Simulation summary

Formula  Space group  Case  expt.  Method  Remark  Conduction-band effective mass [mₑ]
BaPbZr₂O₆  Pmm2  pressurized to 2.5 GPa  -  SCAN  -  0.90
In₂GeSnO₇  Cm  -  -  PBE  -  0.20
Ca₂Zn₃O₅  R3m  -  -  LDA  -  0.24
AlNbO4  P-4m2  -  -  revTPSS  doubtful  0.72
NaLaHfTiO₆  F-43m  -  -  r2SCAN  doubtful  0.67
ScInNb2O8  P2  +1.5% shear strain between [001] and [010]  -  PBE  -  1.88
K₂HF  P4/mmm  under biaxial strain of +1% in the (110) plane  -  r2SCAN  -  0.75
Pb₂SnTiO₆  R3m  -  -  PBE  doubtful  0.97
SnWO₅  Cm  pressurized to 10 GPa  -  r2SCAN  doubtful  1.47
cubic BTO  Pm-3m  -  BaTiO3 (P4mm): electron mass 6.5 m_e  mBJ  -  0.77
GeSi9  Cm  -2% uniaxial strain along [010]  -  PBEsol  doubtful: the gap is so narrow that the bands may be inverted  0.26
rutile zinc difluoride  P4₂/mnm  +1.5% strain applied along the [001] axis  -  LDA  -  0.42
Ta₃NbN₄O₄  Cm  -  -  rSCAN  doubtful  1.68
Pb₃Hf₂O₇  I4/mmm  -  -  PBEsol  -  0.39
cadmium metastannate (CdSnO₃)  R32  under biaxial strain of -1.6% in the (11-20) plane  -  PBE  -  0.15
NaCl-type potassium hydride  -  -  -  r2SCAN  -  0.52
Ge₈S₂Se₅Te  Pm  -  -  rev-vdW-DF2  -  0.26
Sr₂SeSO₂  Cc  -  -  PBE+D4  -  0.73
beryllium chloride (BeCl₂)  Ibam  at the lattice parameters of BeBr₂  -  PBE+D3  -  0.48
K₄AgAuSbP  Cm  -  -  PBEsol  -  0.31
InGaAl₂AsP₂Sb  Pm  strained +0.75% in shear between [001] and [010]  -  PBEsol  doubtful: the gap is so narrow that the bands may be inverted  0.13
In₂ScAlN₄  Pm  under biaxial strain of +2% in the (100) plane  -  PBEsol  -  0.15
BiMn₂VO₇  Cm  -  -  WC  -  1.03
BaSrHfSnO₆  Pmmm  +0.8% strain applied along the [010] axis  -  PBE  -  0.34